Computed values

amorphous InGaZnO4 (cooled at 270 K/ps), In atom (bonded to 5 O; 3.24 Å from the defect) at interstitial H (charge +1; as a hydroxyl; nearest metals Ga at 2.5 Å, In at 2.7 Å, Zn at 3.0 Å, In at 3.2 Å and Ga at 3.6 Å); r2SCAN (remark: such values missed their lab check, which had only other elements; a learned potential made the glass); ¹¹⁵In quadrupolar coupling constant C_Q: 304 MHz; asymmetry parameter η of the electric field gradient tensor: 0.48
amorphous In-Ga-Zn oxide (In:Ga:Zn = 4:1:1), In atom (bonded to 6 O; 3.94 Å from the defect) at interstitial H (charge -1; as H on metal; nearest metals Zn at 1.7 Å, In at 2.1 Å, Ga at 2.2 Å, In at 3.2 Å and In at 3.7 Å); HSE06 on r²SCAN geometries (remark: such values missed their lab check, which had only other elements; a learned potential made the glass; usually not the lowest form at this charge; includes a lasting rearrangement of the glass); ¹¹⁵In quadrupolar coupling constant C_Q: 95 MHz
amorphous In2O3, In atom (bonded to 5 O at 2.04 to 2.36 Å), defect-free, quenched sample 3; r²SCAN with semicore states (remark: such values missed their lab check, which had only other elements; a learned potential made the glass); ¹¹⁵In quadrupolar coupling constant C_Q: 102 MHz